Computed values

Fe₃MgO₁₂Sr₄(110) (Im3̄m) (terminated by a half-occupied layer of O over Sr₂MgFeO₂) was studied in r2SCAN, where its vacuum work function equals 4.63 eV. Within r2SCAN, AgMg₃Sr₄(104) (P4/mmm) (terminated by AgMg3Sr4 over AgMg3Sr4) is found to have a vacuum work function of 2.84 eV. Cu₄Ge₄Y₃(100) (Immm) (terminated by Cu4Ge4Y3 over Cu4Ge4Y3) was studied in r2SCAN, where its vacuum work function equals 4.11 eV. Within r2SCAN, the (111) surface of B2 ScCu (Pm-3m) (ending in Sc over Cu) is found to have a vacuum work function of 2.73 eV. As₂BaPt(110) (Cmcm) (terminated by Ba over As) was studied in r2SCAN, where its vacuum work function equals 2.47 eV. Within r2SCAN, the (110) surface of Hf4ZrC4 (I4/m) (ending in half a plane of Zr over HfC) is found to have a vacuum work function of 2.82 eV. Hf₃N₈Sc₅(101̄1) (R3̄m) (terminated by a half-occupied layer of Sc₂Hf₂ over 4 N) was studied in r2SCAN, where its vacuum work function equals 3.86 eV. Within r2SCAN, B₂Ir₃Tm(112̄1) (P6/mmm) (terminated by a half-occupied layer of Ir over TmIr₂B₂) is found to have a vacuum work function of 4.79 eV. Within r2SCAN, the (211) surface of type-I clathrate Si (Pm-3n) (ending in half a plane of Si over Si, Si, 3 Si and 2 Si) is found to have a vacuum work function of 4.82 eV. Measurements on Si (Fd-3m) find a work function of 4.7 eV (tip cleaned by argon ion sputtering, in ultrahigh vacuum). Within r2SCAN, CInNbTa(0001) (P6̄m2) (terminated by Ta over C) is found to have a vacuum work function of 4.95 eV. The (0001) surface of Ti3MoC4 (R-3m) (ending in half a plane of Mo over C) was studied in r2SCAN, where its vacuum work function equals 3.26 eV. Within r2SCAN, the (001) surface of YAgSb2 (P4/nmm) (ending in Y over Sb) is found to have a vacuum work function of 2.83 eV. Within r2SCAN, the (10-10) surface of Y10In3Sn3 (P-62m) (ending in Y2InSn over 2 Y) is found to have a vacuum work function of 3.35 eV. B₂Co₃Tm(0001) (P6/mmm) (terminated by a half-occupied layer of Co over TmB₂) was studied in r2SCAN, where its vacuum work function equals 4.09 eV. BaMg₁₂(110) (I4/mmm) (terminated by BaMg₂ over 2 Mg) was studied in r2SCAN, where its vacuum work function equals 2.92 eV. Sb₁₆Se₃(101̄4) (R3̄m) (terminated by Sb over Sb, Sb, Sb and Se) was studied in r²SCAN+rVV10, where its vacuum work function equals 4.48 eV.